[r2SCAN-D4//ωB97X-D3(BJ)] the reactant complex of the gas-phase ligand exchange Cu(dmap)2 + Al(CH3)2Cl → Cu(dmap)Cl + Al(dmap)(CH3)2, doublet; dmap: 1-dimethylamino-2-propoxide (remark: not checked against measurements): 298 K enthalpy referenced to the isolated reactants = -186.3 kJ/mol
[LAK on r2SCAN geometries] amorphous phase of In-Ga-Zn-O with 3:2:1 cation stoichiometry, O atom (bonded to 2 In and 2 Ga; 2.55 Å from the defect) at interstitial H (charge -1; as a hydroxyl; nearest metals Zn at 2.4 Å, Zn at 2.6 Å, Ga at 2.7 Å, In at 2.7 Å and In at 3.0 Å) (remark: such values missed their lab check; a learned potential made the glass; metals trap two of the electrons, and in HSE06 such forms are almost never as stable as charge +1; includes a lasting rearrangement of the glass): electric quadrupole coupling constant C_Q of the O-17 nucleus = 3.37 MHz
[GGA-PBEsol] amorphous SiO2 with 4.1 OH per nm², band of the bend of OH bonded to Si (the highest in wavenumber of 3 such; one mode per cell) at the reacting site before the step O-H* + Hf(NEtMe)4 → O-Hf(NEtMe)3* + HNEtMe, 1.5 nm² cell (remark: not checked against measurements; one small patch, and a learned potential made the glass; rough, from few k-points): IR intensity per cell summed over both in-plane directions = 200 km/mol
[r2SCAN + T-matrix and Boltzmann transport] MgO (Fm-3m, cubic), interstitial Fe atom, charge state +3, 5 unpaired electrons, free-carrier scattering neglected (remark: this method missed its lab check on dopants that give free carriers; the defect's scattering is probably a little low; leaves out scattering by the defect's spin or reorientation): 300 K lattice thermal conductivity at a defect density of 1E17 cm-3 = 53.7 W/m-K, phononic thermal conductivity at room temperature with 1 × 10¹⁸ defects per cubic centimeter = 53.0 W/m-K, lattice thermal conductivity (LTC) with 1 × 10^19 defects/cm^3 at room temperature = 48.0 W/m-K, kph (300 K, defect conc. 1e20 cm⁻³) = 29.8 W/m-K, phononic thermal conductivity at room temperature with 1 × 10²¹ defects per cubic centimetre = 11.4 W/m-K